DFT results

| crystal | symmetry | case | theory | ⟨vF⟩ [×10⁵ m/s] |
|---|---|---|---|---|
| orthorhombic TiNiSi | Pnma | r2SCAN structure, axes b < a < c | r2SCAN | 2.40 |
| Zr5CuBi3 | P63/mcm | r2SCAN structure | LAK | 4.10 |